DFT results

crystal, symmetry, system, theory, remark, result
Al, Fm-3m, "W_Al + O_i defect complex, 108-site supercell, 3.44 Å apart, sharing 2 host neighbours, O beside 4 Al", r²SCAN, -, change in relaxation volume upon pair formation 0.8 Å³; max. displacement of a matrix atom 0.18 angstrom; q_Bader(W) -3.97 e; shortest tungsten-aluminum distance 2.74 angstrom; off-center displacement of W 0.06 angstrom; q_Bader(O) -1.86 e
"N2O adsorbed on Si0.5Ge0.5(100), with OH on each dimer's Si and H on its Ge, on alternate sides of the row", -, "coverage 0.82 per nm², intact", ωB97M-V//r2SCAN+rVV10, "not checked against measurements; one random arrangement of the alloy; at best metastable, as a reacted form is lower in r2SCAN+rVV10", adsorption energy E_ads (negative = exothermic) -0.32 eV
an O vacancy with added H near the interface of amorphous HfO2 on monolayer WSe2, -, 2.0 Å into the amorphous HfO2 from interface 1, r2SCAN+rVV10, "one site in one model; the defect moves or rebonds away from this site; includes a wider rearrangement of the stack; a lower structure may be missing; binding against interstitial H probably comes from the glass's unlike sites, not an attraction; not checked against measurements", binding energy (positive if bound) relative to interstitial H 5.3 Å into the amorphous HfO2 (Fermi level at mid-gap of monolayer WSe2) 0.87 eV
one Cl atom replacing one O atom in a-InGaZnO4 cooled at a rate of 270 K ps⁻¹, -, "at an O site originally bonded to Ga at 1.90 Å, Ga at 2.04 Å, In at 2.12 Å, In at 2.30 Å, Fermi level at the conduction band minimum, against ½Cl2 and ½O2", DD-PBE0, a learned potential made the glass; not checked against measurements; one site in one model; includes a lasting rearrangement of the glass, defect formation energy E^f[X^q] for q = +1 2.66 eV
"dried amorphous SiO2, with strained, exposed Si and 1.4 free OH per nm²", -, "F atom (in C4F6; bonded to C; F-C 1.36 Å; one of 4 alike) of reacted hexafluorobutadiene (inserted into a surface Si-O bond), coverage 0.69 per nm²", PBEsol ΔSCF on r2SCAN+rVV10 geometries, "its lab check passed, but had no case like this; one small patch, and a learned potential made the glass; the surface is metastable, as it has a lower form; other products may be lower", "F 1s binding energy (referenced to the vacuum level of the adsorbate-free surface, calibrated to one measured line) 693.09 eV"
Ir, Fm-3m, interstitial Cl, PBEsol + defect scattering theory, -, Δρ_0/c in the dilute limit 5.47 μΩ cm per at.%
gaseous ZrCl2, -, -, ωB97M-V//PBE0-D3(BJ), a ground state's spin is unsure, spin multiplicity of the ground state 3
gaseous ZrH2Cl2, -, name: dichlorodihydridozirconium, PBE0-D3(BJ)//ωB97X-D3(BJ), not checked against measurements, first vertical ionization energy 10.92 eV; IE_ad (rearranged cation structure) 8.31 eV; vertical electron affinity (VEA) 1.08 eV; adiabatic electron affinity 1.39 eV; vertical detachment energy of the anion 1.66 eV